Calculated properties

orthorhombic Mo₂C (space group Pbcn), Ti impurity, element-rich limits at μi = μi(pure element) or where a vacancy formation energy reaches zero, other compounds neglected; PBEsol on r2SCAN geometries (remark: the same calculation in r2SCAN missed its lab check); activation energy for Mo-vacancy-mediated diffusion at equilibrium under Mo-rich conditions, referenced to the most stable site: 5.70 eV; C-rich equilibrium activation enthalpy of diffusion via V_Mo, with its most stable site as the zero of energy: 5.40 eV